At the r2SCAN meta-GGA level, FePtGe2 (space group P21/m) shows a calculated bandgap energy of 0.00 eV.

At the DFT (PBE) level, TmIn3 (space group Pm-3m) (remark: 4f moments left out) shows a net spin moment of 0.00 Bohr magnetons per atom.

At the HSE06+D3 level, HfSnSe2S (space group Pnma) shows a formation energy from the elements of -1.20 eV per atom.

At the r2SCAN meta-GGA level, La2ReO5 (space group I4/m, no. 87) shows a density of 7.49 g cm⁻³, an energy relative to competing phases of -48 meV per atom and a cohesive energy of 6.77 eV per atom.